{"compound": "Au3RhTa4", "space_group": "I4/mmm", "method": "SevenNet-0 (machine-learned potential)", "remark": "doubtful: it relaxed to a cell whose proportions differ from the given one's by over 8%", "formation enthalpy [eV/atom]": -0.09}
{"compound": "BaSiSnSrZn2", "space_group": "P3m1", "method": "PBEsol", "remark": "doubtful", "ħω_p (directional average) [eV]": 2.263, "basal-plane Drude plasma energy ħω_p [eV]": 2.698, "Drude plasma frequency for light polarized along c [eV]": 0.895, "ρλ figure of merit for c-axis transport [10⁻¹⁶ Ω m²]": 190.3}
{"compound": "B2RuTi2", "space_group": "P4/mbm", "method": "rMS-RPBEl", "theoretical band-gap energy [eV]": 0.00}
{"compound": "molybdenum diarsenide", "space_group": "C2/m", "method": "MACE-MPA-0 (machine-learned potential)", "remark": "without LO-TO splitting", "ω_max(Γ) [cm^-1]": 254}